r²SCAN predicts that an Ag substitutional on Bi (6-fold site) in β-BiNbO4 (on 1 of 4 sublattice sites) has a substitution energy of 4.43 eV.
r²SCAN predicts that a Hg substitutional on In in a sheet of In1 Sb1 Se3 (on 1 of 4 sublattice sites) has a substitution energy of 1.48 eV.
r2SCAN+rVV10 predicts that a Cr substitutional on vanadium in trigonal Mo1 Se2 Te2 V1 in P3m1, trigonal (on 1 of 4 sublattice sites) has a substitution energy of 0.93 eV.
OFR2 predicts that an Ag substitutional on Rh in rhombohedral Ca2 Pt1 Rh3 in R-3m, rhombohedral (on 1 of 12 sublattice sites) (remark: doubtful: it includes the strain energy of another functional's geometry) has a substitution energy of 0.12 eV.